Simulation summary

| crystal | method | specific resistance AR [fΩ m²] |
|---|---|---|
| Σ11(113) GB in copper | LDA (CP2K, unrelaxed, basis: double-ζ polarised, mesh ang: 24, reach ang: 12, transmission mesh ang: 130) | 0.06 |